Task: estimate the DFT (r2SCAN) result for the (Au_Si–Bi_Si) defect complex in diamond cubic Si (lowest-energy configuration for each charge state) (remark: the spin is unsure).
Answer: minimum principal component of the elastic dipole tensor for q = 0 (positive = expansive) 1.9 eV, median of the three elastic dipole tensor eigenvalues for the defect with charge 0 (positive when the crystal tends to expand) 14.7 eV and maximum eigenvalue of the elastic dipole tensor Pij for q = 0 (positive = expansive) 17.1 eV

Task: estimate the DFT (r2SCAN) result for an O atom (bonded to 2 In and 2 Zn at 1.99 to 2.22 Å) in amorphous 2:1:3 indium-gallium-zinc oxide (defect-free, melt-quenched sample 3) (remark: such values missed their lab check; a learned potential made the glass).
Answer: ¹⁷O quadrupole coupling constant (C_Q) -3.66 MHz and asymmetry parameter η of the electric field gradient tensor 0.33

Q: What does LAK ΔSCF on r2SCAN geometries give for a Hf atom (bonded to 4 O at 1.97 to 2.20 Å and 1 C at 2.19 Å; bonded to the added C; 2.9 Å into the monoclinic HfO2(001) from the electrode's outer plane) at C on O's site (2.2 Å into the monoclinic HfO2(001) from the electrode's outer plane) in a stack of monoclinic HfO2(001) film with TaN(001) top and bottom electrodes (remark: atoms' shifts narrowly missed their lab check; one small model of the interface; the stack has a lower, rebuilt form; a final state screened by an electron from the metal, up to 1 eV under the poorly screened one; the oxide's binding energies are probably too high)?
A: The shift in Hf 4f core-electron binding energy (CEBE) on going from HfF4 gas (vacuum-level zero) to the solid (Fermi-level zero) is -9.14 eV.

Q: What does DFT-PBEsol give for a single Sn adatom at a B step (with a triangular microfacet) of Pt(111) (remark: the same calculation in r2SCAN+rVV10 missed its lab check on barriers)?
A: The terrace migration energy for hopping, upper terrace is 0.208 eV, the hop barrier for an adatom attached at the step's foot, moving along the step is 0.403 eV, the activation energy for hopping down over the step edge, starting at the upper edge is 0.431 eV, the ES barrier for descent by hopping, E_saddle(step) − E_saddle(terrace) is 0.319 eV, the Eex for descent of the step (from the upper edge) is 0.766 eV and the Ehrlich–Schwöbel barrier via atomic exchange (saddle-point energy at the step minus that on the terrace) is 0.654 eV.

Task: estimate the r2SCAN+rVV10//rev-vdW-DF2 result for the reaction CHCHC* → CHC* + CH* on Ni-terminated δ-Ni2Si(100) (axes b < a < c) precovered with 15.3 Si per nm² (lateral cell area: 1.05 nm²) (remark: the same calculation in rev-vdW-DF2 missed its lab check on clean surfaces' barriers; the surface itself rearranges).
Answer: energy barrier for the surface reaction from the adsorbed initial state 2.25 eV, reverse Ea relative to isolated adsorbed products 2.36 eV and ΔΔE_TS (covered − clean, each vs. gas phase) 0.34 eV

Q: What does DFT (r2SCAN) give for an H atom (neighbours Ga at 1.54 Å (which has 3 O); nearest O at 2.71 and 2.78 Å) at an O vacancy holding one H (charge -1; as H on metal; the missing O was bonded to 2 Ga and 1 Zn; nearest metals Zn at 1.7 Å, Ga at 1.7 Å, Ga at 2.1 Å, Zn at 3.4 Å and Ga at 3.5 Å) in amorphous GaZnO_x (Ga/Zn = 1/1) (remark: such values missed their lab check, which had only other elements; a learned potential made the glass; metals trap two of the electrons)?
A: The ²H quadrupole coupling C_Q (eQV_zz/h) is 0.081 MHz and the asymmetry parameter η of the electric field gradient tensor is 0.07.

Task: estimate the r2SCAN+rVV10 with HSE06 band edges result for B_Sb in GaAlSb2 (No. 115) (atomically ordered alloy, growth limit most favourable to defect formation, boron and antimony chemical potentials of -0.07 and -0.41 eV, respectively, measured from the elements) (remark: not checked against measurements).
Answer: E_f(q = -2, EF = E_VBM) 2.92 eV and ΔHf (EF = E_VBM + Eg/2) 1.83 eV

Task: estimate the rev-vdW-DF2 result for CH3O on O-precovered Mo(110) (10.7 O/nm²) (lateral cell area: 1.12 nm²) (remark: the layer rearranges into a lower form than its reference; the layer has a lower arrangement that the search missed).
Answer: net Bader charge of the adsorbate -0.47 e, work-function difference between the surface with and without the adsorbate -0.56 eV and ω_max of the adsorbate (harmonic) 3056 cm⁻¹

Task: estimate the HSE06 on r2SCAN geometries result for an O atom (bonded to 4 In at 2.13 to 2.34 Å) in amorphous InGaO_x (In/Ga = 1/2) (defect-free, melt-quenched sample 6) (remark: such values missed their lab check; a learned potential made the glass).
Answer: ¹⁷O quadrupole coupling constant (C_Q) -3.22 MHz

Task: estimate the ωB97M-V//ωB97X-D3(BJ) result for the gas-phase dissociation CoCp(CO)(SMe2)⁺ → CoCp(CO) + Me2S⁺ (remark: not checked against measurements; the double hybrid and the other functionals disagree).
Answer: reaction energy for dissociation at 0 K 3.39 eV

Q: What does DFT (r2SCAN) give for an O atom (bonded to 1 In and 2 Ga; 2.26 Å from the defect) at interstitial H (charge -1; as a hydroxyl; nearest metals Ga at 2.3 Å, Ga at 2.5 Å, Ga at 2.6 Å, Zn at 2.6 Å and In at 2.6 Å) in amorphous In-Ga-Zn oxide (In:Ga:Zn = 2:1:2) (remark: not checked against measurements; a learned potential made the glass; metals trap two of the electrons, and in HSE06 such forms are almost never as stable as charge +1; includes a lasting rearrangement of the glass; without the cell's charged background, about 0.2 eV higher per unit of positive charge; with the core hole its sign may differ)?
A: The initial-state O 1s core-level shift (CLS) from the mean O binding energy in the defect-free film is 0.29 eV and the ΔEB(O 1s, initial state) with respect to the same site in the defect-free cell is -0.25 eV.

Task: estimate the harmonic transition-state theory on rev-vdW-DF2 result for NH_ads → H_ads + N_ads on Ti5Si3(0001), Si/Ti-terminated (remark: this method missed its lab check on barriers; the program warned about an electronic state; an adsorbed atom has sunk below the surface).
Answer: 300 °C reverse rate constant per site at unit coverages, log10(k/s⁻¹) -19.2

Q: What does HISS give for V_O + H near the interface of a-ZrO2 on a-Al2O3 (z = 0.9 Å into amorphous Al2O3, with z = 0 at interface 1) (remark: one site in one model; includes a wider rearrangement of the stack; a lower structure may be missing; the passivant doesn't stay bonded at the defect; a nearby site is lower; a lower state of another sort isn't counted; its depth differs with its charge; not checked against measurements)?
A: The reaction energy for defect passivation using H2 molecules as source or sink of atoms, Fermi level at the middle of the amorphous ZrO2 band gap (exothermic negative) is -0.32 eV.

Task: estimate the hybrid DFT (HSE06) result for the (Zr_Al–H_i) defect complex in wurtzite AlN (No. 186) (charge +1, spin 1/2, about Cs symmetry, nucleus: N with 4 Al at 1.90 to 1.92 Å and 1 H at 2.04 Å, 2.04 Å from the atom with the most spin, mean of 2 alike) (remark: this charge is never the stable one).
Answer: ¹⁴N HFC principal value Aii (lowest in magnitude) 8.89 MHz, ¹⁴N A-tensor eigenvalue of intermediate magnitude 8.93 MHz, A(¹⁴N) principal value (largest in magnitude) 22.5 MHz and core-polarization correction to the ¹⁴N Fermi-contact hyperfine coupling -4.19 MHz

Task: estimate the LAK on r2SCAN geometries result for a metal with a share of the trapped electrons at interstitial H (charge -1; with two electrons trapped on metals) in amorphous 3:2:1 indium-gallium-zinc oxide (remark: such values missed their lab check; a learned potential made the glass; most sites may ionize in a larger cell; some sites aren't minima in HSE06; some sites include a lasting rearrangement of the glass; most sites are probably less stable than at charge +1).
Answer: magnitude of the ⁷¹Ga quadrupole coupling constant C_Q, averaged over 5 sites where the metal is Ga 19.3 MHz, ⁷¹Ga nuclear quadrupole coupling constant C_Q (smallest absolute value, 5 sites with Ga in that position) 10.1 MHz, greatest absolute value of e²qQ/h (C_Q) for ⁷¹Ga among 5 such sites occupied by gallium 24.8 MHz and std. dev. (1σ) of abs(C_Q) for ⁷¹Ga over 5 sites where the atom is Ga 6.2 MHz

Task: estimate the DD-RSH-CAM result for Mn_Zn in zinc-blende ZnS (No. 216) (remark: this charge state isn't settled).
Answer: shortest Mn–S bond length, q = +1 2.40 angstrom and displacement of Mn from the lattice site in charge state +1 0.02 angstrom

Q: What does rev-vdW-DF2 on r2SCAN+rVV10 geometries give for one H2 molecule in amorphous As2Se3 (at one cell's lowest site, centred 3 Å from the nearest atom of the undisturbed glass, closest contact H to Se 3.00 Å) (remark: not checked against measurements; a learned potential made the glass)?
A: The incorporation energy E_inc (free-gas reference, negative means bound) is -0.07 eV.

Task: estimate the r2SCAN+rVV10 result for the reaction Si3H8(g) → Si3H7* + H* (dissociative adsorption) at the two atoms of one dimer (bare Ge and bare Ge) on 2×1 reconstruction of the clean Ge(001) surface (lateral cell area of 2.56 nm²).
Answer: d(Si–Ge) at the TS (bond formed) 2.80 angstrom, d(H–Ge) at the TS (bond formed) 1.71 angstrom, TS bond length of the Si–H bond that is cleaved 1.73 angstrom and lower bound on the TS imaginary frequency 184 cm⁻¹

Q: What does LAK on r2SCAN geometries give for a Zn atom (bonded to 3 O; to 4 O without the defect; 2.32 Å from the defect) at interstitial H (charge -1; as a hydroxyl; nearest metals Zn at 2.2 Å, Zn at 2.3 Å, Zn at 2.4 Å, Zn at 2.4 Å and Zn at 2.5 Å) in amorphous InZnO_x (In/Zn = 1/5) (remark: such values missed their lab check; a learned potential made the glass; metals trap two of the electrons, and in HSE06 such forms are almost never as stable as charge +1; includes a lasting rearrangement of the glass)?
A: The ⁶⁷Zn quadrupole coupling C_Q (eQV_zz/h) is -18.9 MHz.

Q: What does r2SCAN+rVV10 give for an H atom at an interstitial site inside a suspended 1T-HfSe2 monolayer (remark: depends on the cell's size; the same atoms are lower as another defect; not checked against measurements)?
A: The binding energy of the free neutral atom to the sheet (positive if bound) is 0.88 eV.

Task: estimate the RPBE result for NbAl3 (No. 139) (D0_22, constant P = −2 GPa, tension ∥ [100], other stress components relaxed, stress and strain relative to the hydrostatic reference).
Answer: true tensile stress at 1% strain 1.92 GPa, true tensile stress at 2.5% strain 4.72 GPa, true tensile stress at 5% strain 9.09 GPa, true tensile stress at 7.5% strain 13.0 GPa, true tensile stress at 10% strain 16.3 GPa and true tensile stress at 12.5% strain 18.8 GPa

Task: estimate the CCSD(T)//ωB97X-D3(BJ) result for the gas-phase electron-impact dissociative ionization e + HfCl3(O2CH) → HfCl2(O2CH)⁺ + Cl + 2e (remark: not checked against measurements).
Answer: 0 K thermochemical limit for the reaction 11.86 eV

Q: What does LAK on r2SCAN geometries give for a Ga atom (bonded to 4 O; 3.30 Å from the defect) at interstitial H (charge +1; as a hydroxyl; nearest metals Ga at 2.3 Å, In at 2.6 Å, Ga at 2.7 Å, In at 2.9 Å and In at 2.9 Å) in amorphous InGaO_x (In/Ga = 1/5) (remark: such values missed their lab check; a learned potential made the glass; the sign means little, as η is near 1)?
A: The ⁷¹Ga NMR quadrupolar coupling parameter C_Q is 17.3 MHz.

Task: estimate the transition-state theory on RPBE with PBEsol's prefactor result for one Co atom adsorbed on two Ni monolayers grown pseudomorphically on Cu(111) (remark: not checked against measurements; the added element's arrangement is assumed; only a scale, as the barrier is under 3 kT).
Answer: single-path hopping rate in the most favorable direction at 250 °C 2.7e+11 s⁻¹ and single-path hopping rate in the most favorable direction at 400 °C 4.7e+11 s⁻¹

Task: estimate the optB88-vdW//rev-vdW-DF2 result for SiH2Cl2 on Ru/Si-terminated CsCl-type RuSi(110) precovered with 7.2 Cl atoms per square nanometre (lateral cell area: 0.97 nm²) (remark: a rough estimate, and no saddle).
Answer: energy cost of forcing the molecule through the layer, with respect to the gas 0.17 eV

Task: estimate the DFT (r2SCAN) result for 4H-SiC (P63mc) with Te on 1.56% of the C sites (7.6×10²⁰ cm⁻³) (periodic array of neutral dopants, site beside 4 Si (hexagonal), at the undoped r2SCAN lattice, site symmetry m, no spin-orbit coupling) (remark: not checked against measurements; another form is close in energy, and other methods may prefer it).
Answer: calculated VBM-referenced mean energy of the in-gap impurity band (IB) 1.90 eV, calculated bottom of the impurity band in the band gap, measured from the valence band maximum 1.55 eV, calculated in-gap impurity band top (VBM = 0) 2.05 eV, occupancy of the in-gap impurity band 100 %, Te character of the in-gap impurity band 5 % and total projected weight of the in-gap impurity states on Te's neighbors 24 %

Task: estimate the LAK on r2SCAN geometries result for a Zn atom (neighbours O at 1.88, 1.96 and 1.97 Å; nearest metal Zn at 2.87 Å; 2.32 Å from the defect) at an O vacancy with one H 4.1 Å away (charge 0; as H on metal; the missing O was bonded to 1 In, 1 Ga and 1 Zn; the metals nearest to the vacant site are In at 2.2 Å, Zn at 2.3 Å, In at 2.5 Å, Zn at 2.5 Å and Zn at 3.2 Å) in amorphous phase of InGaZnO4 (3 K/ps quench) (remark: not checked against measurements; a learned potential made the glass; the structure isn't a minimum in HSE06; it may ionize in a larger cell; the isotropic part lacks core polarization; this form is never the stable one in HSE06).
Answer: isotropic part of the ⁶⁷Zn hyperfine interaction 37.8 MHz, zinc-67 principal hyperfine parameter A of smallest magnitude 35.0 MHz, intermediate-magnitude ⁶⁷Zn A-tensor principal component 35.2 MHz and largest-magnitude principal value of the ⁶⁷Zn hyperfine tensor 43.1 MHz

Q: What does HSE06 on r2SCAN geometries give for an O atom (bonded to 3 Ga at 1.80 to 1.92 Å) in amorphous Ga2O3 (defect-free, melt-quenched sample 5) (remark: such values missed their lab check; a learned potential made the glass)?
A: The ¹⁷O quadrupole coupling constant (C_Q) is 5.11 MHz.

Task: estimate the ωB97M-V/C-PCM//B3LYP-D4 result for the In(OH)2(H2O)-OZn(OH)(H2O)2 cluster (model of an In-, Ga-, Zn- or Sn-based oxide such as IGZO or ITO) undergoing In-O bond cleavage by HCl in aqueous solution (3 additional explicit water molecules, 1 M pre-associated etchant, alternative to the lowest pathway found, incoming group binds to the metal first) (remark: this method missed its lab check; the metal has fewer neighbors than in many solids, so may react far more easily than its film; the metal may hold too few waters; ωB97M-V's barriers on metals are below measured ones; forms with a further bridge, which can be much lower, were left out).
Answer: effective activation Gibbs energy at 25 °C (maximum rise above the lowest preceding minimum, reactants included) 45.5 kJ/mol

Task: estimate the r2SCAN+rVV10 result for the reaction O-H* + O-Ga(OH)2* → (O)2Ga(OH)* + H2O (condensation; following O-H* + GaMe3 → O-GaMe2* + CH4 and then O-GaMe2* + H2O → O-GaMe(OH)* + CH4 and then O-GaMe(OH)* + H2O → O-Ga(OH)2* + CH4; the grafted Ga is bonded to one O and one OH of the surface) on OH-functionalized amorphous SiO2 (4.1 groups/nm²) (lateral cell size 1.45 nm²) (remark: not checked against measurements; one patch of a glass that a learned potential made).
Answer: E(separated products) − E(initial state) 0.73 eV, E_adsorbed products − E_reactants, before desorption -0.35 eV and energy change on desorption of the product molecule (adsorbed → gas) 1.08 eV

Q: What does ωB97M-V/SMD//B3LYP-D4 give for the Si-O hydrolysis step in acidic wet etching of SiO2 (modeled by the Si(OSiH3)F2-OSiH3 cluster) with aqueous H3O⁺ (1 further explicit water, etchant at 1 mol/L, associative path) (remark: this method missed its lab check; with so few waters the separated reactants lie too high, so the etchant seems too reactive)?
A: The E_elec(RC) rel. to isolated reactants is -18.1 kJ/mol, the electronic energy change from the separated reactants to the first transition state (forming the Si-O bond) is 17.3 kJ/mol, the relative electronic energy of the first intermediate (adduct, separated reactants = 0) is 13.9 kJ/mol, the relative electronic energy of TS2 (H transfer, separated reactants as zero) is 43.9 kJ/mol, the Eel(INT2, adduct) − Eel(separated reactants) is 24.2 kJ/mol and the ΔE(IM3, adduct) relative to separated reactants is 22.9 kJ/mol.

Q: What does DFT-PBEsol give for the (C_S–V_S) defect complex in 2H-MoS2 (2H polytype, at the measured lattice, charge 0, C3v symmetry, local vibrational mode: the highest of 2, 2-fold degenerate)?
A: The wave number within the harmonic approximation is 724 cm⁻¹.